First-principles data

DFT-PBEsol gives a (10-11) slab of TiO2 (titanium oxide) [P3121] (t_film = 7.8 Å) an electron affinity of 4.59 eV. As measured, TiO2 (rutile, P42/mnm) has an electron affinity of 3.9 eV (approximate).
DFT (r2SCAN) gives a (110) slab of InSb (indium antimonide) (roughly 9 angstroms thick) an electron affinity of 3.85 eV.